## TaS₂H (space group R3m, No. 160), neutral interstitial hydrogen, 28-atom cell, from the pure elements
HSE06+D3(BJ) results
remark: doubtful: it includes the strain energy of another functional's geometry
ΔEf: 2.13 eV